Computed values

[HSE06 without dispersion (on r2SCAN+rVV10's structures)] ordered BiTe0.5S2.5 (P21/m, monoclinic), scheme: MBD-FI, parts: layers: exfoliation energy E_exf at the HSE06 level with no vdW term = 11.6 meV/Å²
[r2SCAN] MAX-phase Ti2GaC, isolated As impurity: heat of solution of arsenic on the carbon sublattice = 0.65 eV, heat of solution of arsenic on the carbon sublattice at the solubility limit = 2.45 eV, ΔV per As-for-C substitution = 13.9 Å3